## a-InGaZnO4 model prepared by cooling at 270 K/ps, O atom (bonded to 3 In and 2 Zn; 2.92 Å from the defect) at an O vacancy holding one H (charge +1; as H on metal; the missing O was bonded to 2 In and 2 Zn; nearest metals Zn at 2.0 Å, Zn at 2.0 Å, In at 2.1 Å, Zn at 3.2 Å and Ga at 3.3 Å)
r2SCAN results
remark: such values missed their lab check; a learned potential made the glass; includes a lasting rearrangement of the glass
¹⁷O quadrupolar coupling constant C_Q: -1.24 MHz
electric field gradient asymmetry parameter: 0.88